Simulation summary

With PW91, we obtain for willemite-II silicon nitride (remark: doubtful: it includes the strain energy of another functional's geometry) a relative energy vs. the P63/m polymorph of 93.57 meV atom⁻¹.